Calculated properties

CdZn2S2Te (P3m1) was studied in LDA (remark: without LO-TO splitting), where its highest Γ-point phonon frequency equals 331 cm⁻¹.
Within PBEsol, IrB4 (R-3m) (remark: without LO-TO splitting) is found to have a highest Γ-point phonon frequency of 946 cm⁻¹.